Computed values

- tetragonal Ca₂BeN₂(1 1 0) surface (I4/mmm, No. 139): r²SCAN E_vac − E_VBM 3.71 eV
- monoclinic Sc₂ZnSi₂(3 1 1) surface (C2/m, No. 12): r²SCAN WF 3.90 eV
- tetragonal MgHgZn₂Se₄ (I-42m, No. 121): r2SCAN+rVV10 B0 59 GPa
- orthorhombic nickel niobate (NiNb₂O₆) (Pbcn, No. 60), (0 1 0) slab: r2SCAN+U surface formation energy 1.09 J m⁻²
- orthorhombic CdSi₂O₅ (Pbam, No. 55): DD-RSH-CAM with spin-orbit coupling theoretical Eg 7.03 eV
- rhombohedral Zn₄SeS₃ (R3m, No. 160): r²SCAN ρ_calc 4.46 g/cm3, energy above the lowest-energy combination of other phases 10 meV atom⁻¹, energy of cohesion 3.10 eV atom⁻¹
- tetragonal ZnAl₂Si (P4/mmm, No. 123): r2SCAN+rVV10, with independent particles 193 nm k value of the film 2.35, index of refraction of the film at 193 nm 0.19, thickness giving an optical density (OD) of 3 at a wavelength of 193 nm 51 nm
- orthorhombic In₅As₃Se₃ (Pmm2, No. 25): DD-RSH-CAM with spin-orbit coupling theoretical Eg 1.03 eV
- hexagonal CaAl₂P₂ (P6₃/mmc, No. 194): r²SCAN mean atomic volume 21.3 Å³ per atom
- β-Li2TiO3 (C2/c): G0W0 from r2SCAN, with spin-orbit coupling where it matters, at 300 K n-type DOS effective mass md* at the G₀W₀ level 3.88 m₀
- CaVO2 (R-3m): r²SCAN formation enthalpy -2.72 eV atom⁻¹
- hexagonal WRu₃(10-10) surface (P-6m2, No. 187): r²SCAN surface formation energy 2.87 J m⁻²
- orthorhombic Ru₅CuAl₆ (Immm, No. 71): r2SCAN with the coupling to phonons electronic heat capacity coefficient calculated with r2SCAN, after any correction for spin-orbit interaction 12.53 mJ/(mol K²)
- monoclinic Ba₂NdAlO₅ (P2₁, No. 4): r2SCAN+rVV10 elastic shear modulus 43 GPa, elastic modulus (E) 107 GPa
- Nd3GaO6 (Cmc21): r2SCANh (remark: 4f levels left out) theoretical Eg 5.15 eV
- tetragonal TmTaSi (P4/nmm, No. 129): r2SCAN, for the best-conducting or the mean polarisation (remark: above a zero of ε1 at 1.02 eV that is too damped to count) lowest plasmon resonance energy (max-conductivity or avg. polarization) 17.20 eV